amorphous In-Zn mixed oxide with a molar In-to-Zn ratio of 5:1, In atom (bonded to 6 O; 3.44 Å from the defect) at an O vacancy holding one H (charge +1; as H on metal; the missing O was bonded to 3 In and 1 Zn; nearest metals In at 2.1 Å, In at 2.2 Å, In at 2.6 Å, Zn at 3.3 Å and In at 3.4 Å)
functional: r²SCAN
remark: not checked against measurements; a learned potential made the glass; without the cell's charged background, about 0.2 eV higher per unit of positive charge; with the core hole its sign may differ
ΔEB(In 1s, initial state) with respect to the pristine-film In average: 0.21 eV
In 1s binding energy shift in the initial-state approximation, relative to the same atom without the defect: 0.04 eV

amorphous In-Ga mixed oxide with a molar In-to-Ga ratio of 1:5, In atom (bonded to 5 O; 2.90 Å from the defect) at interstitial H (charge -1; as H on metal; nearest metals Ga at 1.6 Å, Ga at 2.1 Å, In at 2.9 Å, Ga at 3.0 Å and Ga at 3.0 Å)
functional: r²SCAN
remark: not checked against measurements; a learned potential made the glass; usually not the lowest form at this charge; without the cell's charged background, about 0.2 eV higher per unit of positive charge; with the core hole its sign may differ
ΔEB(In 1s, initial state) with respect to the pristine-film In average: 0.54 eV
In 1s binding energy shift in the initial-state approximation, relative to the same atom without the defect: -0.02 eV

amorphous-phase InGaZnO4, In atom (with a share of the trapped electrons; neighbours O at 2.07, 2.20, 2.24 and 2.31 Å; H at 2.30 Å; nearest metal In at 2.80 Å; 1.95 Å from the defect) at an O vacancy with one H 2.3 Å away (charge -1; as H on metal; the missing O was bonded to 3 In and 1 Ga; the metals nearest to the vacant site are In at 1.9 Å, In at 1.9 Å, Ga at 2.1 Å, In at 2.6 Å and Ga at 3.6 Å)
functional: r²SCAN
remark: not checked against measurements; a learned potential made the glass; it may ionize in a larger cell; metals trap two of the electrons, and in HSE06 such forms are almost never as stable as charge +1; without the cell's charged background, about 0.2 eV higher per unit of positive charge; with the core hole its sign may differ
ΔEB(In 1s, initial state) with respect to the pristine-film In average: 0.35 eV
In 1s binding energy shift in the initial-state approximation, relative to the same atom without the defect: 0.32 eV

amorphous In-Ga-Zn-O (In:Ga:Zn = 3:1:1), In atom (with a share of the trapped electrons; neighbours O at 2.13, 2.19, 2.21 and 2.24 Å; nearest metal In at 2.80 Å; 3.03 Å from the defect) at interstitial H (charge -1; as a hydroxyl; nearest metals Zn at 2.3 Å, In at 2.4 Å, In at 2.5 Å, In at 3.0 Å and In at 3.2 Å)
functional: r²SCAN
remark: not checked against measurements; a learned potential made the glass; it may ionize in a larger cell; metals trap two of the electrons, and in HSE06 such forms are almost never as stable as charge +1; without the cell's charged background, about 0.2 eV higher per unit of positive charge; with the core hole its sign may differ
ΔEB(In 1s, initial state) with respect to the pristine-film In average: 0.45 eV
In 1s binding energy shift in the initial-state approximation, relative to the same atom without the defect: 0.13 eV